Zn8Cu3Sr3 (Immm, orthorhombic) by HISS => D(E) averaged from about 0.4 eV below to about 0.4 eV above E_F 0.356 states/eV per atom